DFT results

Compound; Symmetry; Case; Method; Remark; Result
cubic CaLa₂O₄; #227; -; r²SCAN+D3(BJ); -; orientationally averaged effective hole mass (harmonic average) 2.381 m₀
rhombohedral Sc₂Se₃; #167; -; hybrid DFT (HSE06); -; cell volume per atom 24.2 Å^3/atom
MgYSn2; P4/mmm; -; rVV10; -; cell volume per atom 25.1 Å^3/atom
rhombohedral Mg₂Hg₂S₃Se; #160; under biaxial strain of -1% in the (112̄0) plane; DFT (PBEsol); -; lowest Γ-point phonon frequency excluding acoustic modes (imaginary reported as negative) 18.85 cm^-1
hexagonal Hf₂InN; #194; -; PET-MAD-S 1.6 (machine-learned potential); -; "stiffness matrix element C44 83.97 GPa; Poisson's ratio (Voigt–Reuss–Hill average) 0.219; speed of sound (longitudinal, polycrystalline) 4.505 km s⁻¹; polycrystalline shear wave velocity 2.703 km s⁻¹; Debye temperature (elastic) 347.1 K"
trigonal RbNaTeCl₆; #149; -; DFT (r2SCAN); -; "calculated density 2.471 g/cm^3; mean nearest-neighbor separation 2.669 Å; lattice parameter a 7.003 Å; lattice parameter c 7.101 Å; mean bond length between the Cl site and its 2 nearest neighbours 2.675 Å"
LiTiRhSi; F-43m; -; DFT (PBEsol); -; formation energy -0.83 eV/atom
tetragonal WRu₂Ni; #123; uniaxial strain ε = +2% along [001]; DFT (PBEsol); without LO-TO splitting; highest optical phonon frequency at Γ 232 cm^-1